Computed values

r²SCAN run on Si-terminated fluorite NiSi2(111) under a graphene monolayer, cut with its top layer 0.78 Å above the next (Ni) layer, 151 Å² surface cell (remark: not checked against measurements) finished: fraction of reflected electrons that keep their in-plane wavevector = 1, fraction of electrons reflected into another band = 0.23
transition-state theory on ωB97M-V//r2SCAN+rVV10 run on methylated amorphous SiO2 (a model of SiOCH), with 2.8 Si-CH3 and 1.4 OH per nm², dicarbonyl(methylcyclopentadienyl)(nitrosyl)molybdenum adsorbed, 1.45 nm² cell (remark: not checked against measurements; one patch of a glass that a learned potential made; the slab may have a lower form) finished: Arrhenius activation energy of molecular desorption (250 °C) = 0.82 eV, log10 of the rate constant of molecular desorption in s⁻¹ (150 °C) = 8.7, log10 of the rate constant of molecular desorption in s⁻¹ (250 °C) = 10.6, log10 of the rate constant of molecular desorption in s⁻¹ (350 °C) = 11.9, log10 of the rate constant of molecular desorption in s⁻¹ (450 °C) = 12.8